Simulation summary

At the binary-encounter-Bethe (BEB) theory on G0W0 levels//ωB97X-D3(BJ) level, gaseous BH2(OMe) (name: methoxyborane) (remark: not checked against measurements) shows a total electron impact ionisation cross-section at 100 eV of 7.00 Å², a total electron impact ionisation cross-section at 200 eV of 5.68 Å², a total electron impact ionisation cross-section at 500 eV of 3.39 Å² and a total electron impact ionisation cross-section at 1000 eV of 2.07 Å². According to DFT-r2SCAN, a substitutional lanthanum impurity at the niobium site in B-niobium pentoxide [C2/c, #15] has a minimum La–O interatomic distance in charge state -2 of 2.20 Å and a displacement of La from the lattice site in charge state -2 of 0.22 Å. According to r2SCAN on r2SCAN+rVV10 geometries, intact adsorbed Hf(NMe2)4 on amorphous Si2N2O with 1.7 NH2, 3.4 OH and 3.4 NH per nm² (coverage 0.85 per nm²) (remark: one small patch, and a learned potential made the glass; the surface is metastable, as it has a lower form) has an adsorbate-induced vacuum level shift relative to the adsorbate-free surface of -0.36 eV. At the r2SCAN ΔSCF on r2SCAN+rVV10 geometries level, a Ti atom (in Cl3Ti; bonded to 3 Cl, and to 3 O of the surface) of reacted TiCl4 (split into Cl3Ti (on In and O) and Cl (on In)) on pristine bixbyite-type In2O3(111) (at a coverage of 0.56/nm²) (remark: not checked against measurements; other products may be lower; less sure for a transition metal in a compound) shows an initial-state component of the Ti 2p3/2 binding energy shift with respect to Ti coordinated by 4 Cl atoms in gaseous TiCl4 of -0.39 eV. According to DFT-r2SCAN, a (001) slab of zirconia (ZrO2) [P42/nmc, #137] (tetragonal structure, 15.7 Å slab, relaxed in the 1×1 cell, cut between atomic planes 0.56 Å apart, with O outermost on both sides) (remark: may be a surface state) has an ionization potential (IP) of the highest occupied state of 7.63 eV. At the r2SCAN+rVV10//rev-vdW-DF2 level, SiH2I2 adsorbed on the CO-precovered Si-terminated NiSi2(111) surface (7.8 CO/nm²) (in-plane cell area 1.15 nm²) (remark: the same calculation in rev-vdW-DF2 missed its lab check on clean surfaces; the surface itself rearranges; the layer rearranges into a lower form than its reference; the layer has a lower arrangement that the search missed; the layer is metastable) shows an adsorption energy (negative values indicate binding) of -0.51 eV and a weakening of adsorption relative to the clean surface (positive if weaker) of 0.03 eV. At the r2SCAN+rVV10 level, the band of the O-H stretch of weakly hydrogen-bonded OH bonded to Si (the lower in wavenumber of 2 such; 2 modes per cell) at the reacting site before the step O-H* + Mo(NtBu)2(NMe2)2 → O-Mo(NtBu)2(NMe2)* + HNMe2 on α-cristobalite SiO2(101) with 4.9 single silanols per nm² (1.6 nm² cell) (remark: not checked against measurements) shows an infrared intensity I⊥ (per cell, field perpendicular to the surface plane) of 36 km/mol. At the PBEsol ΔSCF on r2SCAN+rVV10 geometries level, a Cl atom (bonded to Si of the surface) of reacted MoOCl4 (split into Cl2MoO (on Co and Si), Cl (on Si) and Cl (on Co and Si)) on Si-terminated bare CoSi2(111) surface (outermost trilayer Si-Co-Si) (at a coverage of 0.91/nm²) (remark: not checked against measurements; other products may be lower) shows a ΔBE(Cl 2p3/2) vs. Cl bonded to Mo in MoOCl4(g) (adsorbate-free surface work function Φ added) of -2.20 eV.